DFT results

Task: estimate the HSE12s result for Cs2Cu2CrTe4 (space group C2/m).
Answer: calculated energy band gap 0.00 eV

Q: What does r2SCAN give for Mg3Ag3Zn2 (space group Immm)?
A: The atomic volume is 17.1 Å3/atom.

Task: estimate the rVV10 result for NbCoTe2 (space group P3m1).
Answer: bulk modulus K 49 GPa

Q: What does HISS give for CdMgSSe (010) (space group Pmc2₁) (7.2 Å slab)?
A: The calculated lowest direct band-gap energy E_dir is 3.362 eV.

Q: What does PBEsol give for GaZnAgTe₃ (010) (space group Cm) (4.3 Å slab)?
A: The E_vac − E_CBM is 3.46 eV.

Q: What does PBEsol give for the (010) surface of BaPt2AsSb (space group P21/m) (4.6 Å film)?
A: The work function φ is 3.40 eV.

Task: estimate the HSE06 result for the point defect v_Cd⁰ in CdCs₃Cl₅ (space group I4/mcm) (36 atoms/cell).
Answer: calculated energy separation between the highest filled and lowest empty states 2.360 eV

Task: estimate the HSE06 result for Ga₄Pd₃Ba (space group P4/mmm).
Answer: stiffness matrix element C33 98.28 GPa, stiffness matrix element C44 20.94 GPa and Poisson's ratio from the Hill-averaged bulk and shear moduli 0.393

Q: What does r2SCAN give for FeMnBaAs₂ (100) (space group I-4m2) (3.9 Å slab) (remark: doubtful)?
A: The net magnetization is 1.39 μB per atom.

Task: estimate the DD-RSH-CAM+SOC result for ordered In₀.₁₂₅Ga₀.₈₇₅As (space group Pm).
Answer: calculated largest gap near EF 1.030 eV and calculated energy separation between the highest filled and lowest empty states 1.030 eV

Q: What does MS-B86bl give for V₂Nb (space group Fd-3m)?
A: The density of electronic states g(E) within roughly 0.4 eV on either side of the Fermi level is 1.275 states/eV per atom.

Q: What does PBEsol give for the point defect Co_Mn in Rh₅MnSc₂B₂ (space group P4/mbm) (on 1 of 4 sublattice sites) (remark: not the ground state)?
A: The density of electronic states g(E) within roughly 0.4 eV on either side of the Fermi level is 0.495 states/eV per atom, the spin polarization near EF is 10.77 %, the net spin magnetisation per cell is 14.65 Bohr magnetons and the maximum spin magnetic moment on a single atom is 3.659 Bohr magnetons.